Calculated properties

Q: What does r2SCAN with HSE06 band edges give for an ytterbium-for-silver substitution (YbAg) in AlZn2AgS4 in I-42m, tetragonal (growth conditions giving the lowest defect formation energy)?
A: The ΔEf(q = +2) with the Fermi energy at the VBM is -0.90 eV, the ΔEf(q = +1) with the Fermi energy at the VBM is -0.24 eV, the ΔEf(q = 0) with the Fermi energy at the VBM is 2.80 eV and the ΔEf(q = -1) with the Fermi energy at the VBM is 6.17 eV.

Task: estimate the r2SCAN with HSE06 band edges result for a gallium vacancy defect (VGa) in calcium gallium sulfide in Fddd, orthorhombic (lattice site 32h, frac. coords 0.09 0.3 0.25, in the growth limit where the defect forms most readily) (remark: further charges may be stable).
Answer: ΔEf(q = +3) with the Fermi energy at the VBM -0.47 eV, ΔEf(q = +2) with the Fermi energy at the VBM 0.25 eV, ΔEf(q = +1) with the Fermi energy at the VBM 0.80 eV, ΔEf(q = 0) with the Fermi energy at the VBM 2.70 eV, ΔEf(q = -1) with the Fermi energy at the VBM 4.11 eV and ΔEf(q = -2) with the Fermi energy at the VBM 5.87 eV